Computed values

| Formula | Method | Zn-F distance in the transition state (breaking bond) [Å] | Magnitude of the transition state's imaginary frequency (rigid slab) [cm-1] | Net Bader charge on the adsorbate in the transition state [e] | Zero-point correction to the forward barrier [eV] |
|---|---|---|---|---|---|
| the reaction Zn(C2H5)F* → Zn(C2H5)* + F* on Rh(111) | rev-vdW-DF2 | 2.39 | 25 | -0.23 | 0.00 |